Crystal; Space group; Method; Average atomic volume calculated with a machine-learning force field (MLFF) [Å^3/atom]; ML-potential formation energy E_form [eV atom⁻¹]; MLIP-predicted energy above the convex hull of competing phases [meV per atom]
Al2Cu3Pt3; Cmmm, orthorhombic; the learned potential PET-MAD, at its own relaxed structure and not DFT's; 13.51; -0.624; 28
Tl2HgF6; F-43m; the learned potential PET-MAD, at its own relaxed structure and not DFT's; 19.40; -1.800; 29
KAu2Sn3; Cmcm; the learned potential PET-MAD, at its own relaxed structure and not DFT's; 29.21; -0.144; 116
Rh2SiTe2; P21/m, monoclinic; the learned potential PET-MAD, at its own relaxed structure and not DFT's; 20.47; -0.478; 138